Calculations on the TiVSi4(010) surface [Amm2] (6.9 Å film) with PET-OMAD-S (machine-learned potential) yield a surface formation energy of 2.02 J/m².
With GGA-PBE, we obtain for the (100) surface of ZrSiS [P4/nmm] (7.0 Å film) (remark: doubtful: it includes the strain energy of another functional's geometry) a surface formation energy of 1.49 J/m².
Calculations on the SiC(11-20) surface [R-3m] (7.7 Å film) with GGA-PBEsol yield a surface formation energy of 2.64 J/m². In experiments on SiC (hexagonal, P63mc), the mean surface energy is 3 J/m².
With WC, we obtain for the FeS(001) surface [Pnma] (5.6 Å film) (remark: doubtful) a surface formation energy of 0.65 J/m².
Calculations on the (110) surface plane of diaspore (HAlO2) [Pnma] (6.9 Å film) with PBE+D4 (remark: doubtful: it includes the strain energy of another functional's geometry) yield a surface formation energy of 2.42 J/m². In the lab, HAlO2 (boehmite, Cmcm) shows a mean surface energy of 0.5 J/m² (surface enthalpy).
Calculations on the HfW2TiO8(010) surface [Cmmm] (6.9 Å film) with PET-MAD-S 1.6 (machine-learned potential) yield a surface formation energy of 1.08 J/m².
With GGA-PBEsol, we obtain for the HfTiO4(010) surface [Pc] (15.0 Å film) (remark: doubtful: it includes the strain energy of another functional's geometry) a surface formation energy of 1.60 J/m².
Calculations on the beta-LiAsSe2(010) surface (5.4 Å film) with PET-OMat-S (machine-learned potential) yield a surface formation energy of 0.09 J/m².
With GGA-PBE, we obtain for the Sr2OS(11-20) surface [R-3m] (4.0 Å film) a surface formation energy of 0.51 J/m².
With GGA-PBEsol, we obtain for the Co4Pt2Ni(100) surface [C2/m] (12.7 Å film) a surface formation energy of 2.43 J/m².
Calculations on the FeSi-type OsSi(001) surface [P2_13] (7.2 Å film) with r²SCAN yield a surface formation energy of 2.77 J/m².
With PW91, we obtain for the TiN(110) surface (8.9 Å film) (remark: doubtful: it includes the strain energy of another functional's geometry) a surface formation energy of 2.77 J/m².